Ni2SiGe (010) surface (space group Pmc2_1), 11.3 Å film
functional: PBEsol
mean distance to the nearest neighbour: 2.283 Å
distance between the film's outermost nuclei: 9.870 Å
shortest distance between two atoms: 2.215 Å

scheelite CaWO4 (001) surface, 5.8 Å film
functional: PBE
mean distance to the nearest neighbour: 1.892 Å
distance between the film's outermost nuclei: 4.733 Å
shortest distance between two atoms: 1.779 Å

TiTaCN (11-20) surface (space group R3m), 9.2 Å film
functional: PBEsol
mean distance to the nearest neighbour: 2.085 Å
distance between the film's outermost nuclei: 7.746 Å
shortest distance between two atoms: 1.994 Å

Sc4AlN5 (110) surface (space group I4/m), 9.8 Å film
functional: PBEsol
mean distance to the nearest neighbour: 2.086 Å
distance between the film's outermost nuclei: 8.616 Å
shortest distance between two atoms: 1.980 Å

CuGaAsBr (space group R3m), (11-20) surface, 4.1 Å film
functional: PBE
mean distance to the nearest neighbour: 2.364 Å
distance between the film's outermost nuclei: 2.867 Å
shortest distance between two atoms: 2.314 Å

NiCu2 (110) surface (space group C2/m), 7.4 Å film
functional: PBE
mean distance to the nearest neighbour: 2.446 Å
distance between the film's outermost nuclei: 6.432 Å
shortest distance between two atoms: 2.362 Å

AuAg3 (0001) surface (space group P6_3/mmc), 9.4 Å film
functional: PBEsol
mean distance to the nearest neighbour: 2.857 Å
distance between the film's outermost nuclei: 6.997 Å
shortest distance between two atoms: 2.853 Å

GeO2, (001) film, about 11 Å thick, with Se for the outermost O
functional: PBE
mean distance to the nearest neighbour: 1.813 Å
height between the outermost atoms: 12.12 Å
distance from a replaced site to the nearest atom of the rest of the film: 2.166 Å

ZrMoTe8 (100) surface (space group P422), 6.5 Å film
functional: PBEsol
mean distance to the nearest neighbour: 2.813 Å
distance between the film's outermost nuclei: 4.343 Å
shortest distance between two atoms: 2.785 Å

TiO2 (space group P3_121)
functional: PBEsol
remark: doubtful
mean distance to the nearest neighbour: 1.808 Å

AuPt (110) surface (space group P4/mmm), 9.9 Å film
functional: PBEsol
mean distance to the nearest neighbour: 2.784 Å
distance between the film's outermost nuclei: 8.082 Å
shortest distance between two atoms: 2.745 Å

Ge2SiN4 (010) surface (space group P2_1/m), 4.6 Å film
functional: PBEsol
mean distance to the nearest neighbour: 1.745 Å
distance between the film's outermost nuclei: 3.762 Å
shortest distance between two atoms: 1.630 Å

Sb2Se3 (space group Pnma), sheet, 4 layers
functional: PBE+D3(BJ)
mean distance to the nearest neighbour: 2.680 Å
height between the outermost atoms: 22.89 Å
mean spacing of the layers: 5.890 Å

Mn3Sn (0001) surface (space group P6_3/mmc), 4.2 Å film
functional: PBEsol
mean distance to the nearest neighbour: 2.529 Å
distance between the film's outermost nuclei: 3.006 Å
shortest distance between two atoms: 2.457 Å

MoO2Br2 (space group Cc), sheet, 2 layers
functional: rev-vdW-DF2
mean distance to the nearest neighbour: 2.039 Å
height between the outermost atoms: 12.44 Å
mean spacing of the layers: 7.569 Å

rhombohedral GeTe (11-20) surface, 4.2 Å film
functional: PBEsol
mean distance to the nearest neighbour: 2.756 Å
distance between the film's outermost nuclei: 2.231 Å
shortest distance between two atoms: 2.756 Å

δ-TiN (110) surface, 10.5 Å film
functional: PBE
mean distance to the nearest neighbour: 2.059 Å
distance between the film's outermost nuclei: 8.935 Å
shortest distance between two atoms: 1.989 Å

Ag (11-20) surface (space group R-3m), 4.3 Å film
functional: r2SCAN
mean distance to the nearest neighbour: 2.812 Å
distance between the film's outermost nuclei: 2.790 Å
shortest distance between two atoms: 2.780 Å

Cu2InAlO4 (10-10) surface (space group P-3m1), 13.3 Å film
functional: PBEsol
mean distance to the nearest neighbour: 1.881 Å
distance between the film's outermost nuclei: 13.15 Å
shortest distance between two atoms: 1.819 Å

WGeSi (space group I4mm), (110) surface, 6.9 Å film
functional: PBEsol
mean distance to the nearest neighbour: 2.541 Å
distance between the film's outermost nuclei: 5.014 Å
shortest distance between two atoms: 2.484 Å

Au2CuSn (space group P4mm), (110) surface, 5.0 Å film
functional: PBEsol
mean distance to the nearest neighbour: 2.716 Å
distance between the film's outermost nuclei: 2.764 Å
shortest distance between two atoms: 2.651 Å

Mg3P2 (11-20) surface (space group P-3m1), 12.4 Å film
functional: PBEsol
mean distance to the nearest neighbour: 2.554 Å
distance between the film's outermost nuclei: 10.51 Å
shortest distance between two atoms: 2.498 Å

Zr2NbMoC4 (010) surface (space group C2/m), 4.8 Å film
functional: PBE
mean distance to the nearest neighbour: 2.162 Å
distance between the film's outermost nuclei: 3.257 Å
shortest distance between two atoms: 2.053 Å

Nb2C (space group P-3m1), (10-10) surface, 10.9 Å film
functional: PBE
mean distance to the nearest neighbour: 2.161 Å
distance between the film's outermost nuclei: 9.464 Å
shortest distance between two atoms: 2.102 Å

Zr2NiZnAl2 (010) surface (space group C2/m), 3.8 Å film
functional: PBEsol
mean distance to the nearest neighbour: 2.575 Å
distance between the film's outermost nuclei: 2.787 Å
shortest distance between two atoms: 2.391 Å

PbSnS2 (10-10) surface (space group R-3m), 8.3 Å film
functional: PBEsol
mean distance to the nearest neighbour: 2.664 Å
distance between the film's outermost nuclei: 6.861 Å
shortest distance between two atoms: 2.527 Å

CoFe (010) surface (space group Cmmm), 8.1 Å film
functional: PBE
mean distance to the nearest neighbour: 2.420 Å
distance between the film's outermost nuclei: 6.203 Å
shortest distance between two atoms: 2.380 Å

PtPdSi2 (space group Pmn21), (100) surface, 3.5 Å film
functional: PBEsol
mean distance to the nearest neighbour: 2.407 Å
distance between the film's outermost nuclei: 2.556 Å
shortest distance between two atoms: 2.407 Å

chalcopyrite ZnGeAs2 (110) surface, 4.0 Å film
functional: LDA
mean distance to the nearest neighbour: 2.346 Å
distance between the film's outermost nuclei: 2.811 Å
shortest distance between two atoms: 2.337 Å

CdHgZnTe3 (space group P3m1), (11-20) surface, 6.7 Å film
functional: PBEsol
mean distance to the nearest neighbour: 2.678 Å
distance between the film's outermost nuclei: 5.029 Å
shortest distance between two atoms: 2.573 Å

SrZrO3 (space group Pnma), (001) surface, 11.5 Å film
functional: PBEsol
mean distance to the nearest neighbour: 2.116 Å
distance between the film's outermost nuclei: 10.46 Å
shortest distance between two atoms: 1.928 Å

hcp Cu (space group P63/mmc), (0001) surface, 8.4 Å film
functional: PBE
remark: doubtful
mean distance to the nearest neighbour: 2.564 Å